DFT results

1. InN, indium vacancies, -3 charge state, 1 × 10²⁰ defects per cm³, excluding phonon scattering by free carriers: PBEsol (partly with r2SCAN force constants) + T-matrix and Boltzmann transport (remark: the same calculation in r2SCAN missed its lab check on dopants that give free carriers; the defect's scattering is probably a little low; the host's gap nearly or wholly closes in this functional; a lower structure may have been missed; this charge state may not be the stable one) mean phonon-defect scattering rate (0.5 THz) 0.16 ns⁻¹, mean phonon-defect scattering rate (1 THz) 2.6 ns⁻¹, mean phonon-defect scattering rate (1.5 THz) 15 ns⁻¹, mean phonon-defect scattering rate (2 THz) 63 ns⁻¹, mean phonon-defect scattering rate (3 THz) 98 ns⁻¹, mean phonon-defect scattering rate (4 THz) 110 ns⁻¹